Computed values

At the r2SCAN+SOC level, AgTlTe [Cmcm] (remark: doubtful: it includes the strain energy of another functional's geometry) shows a relative energy E_rel (reference: Pnma structure) of 9.22 meV atom⁻¹.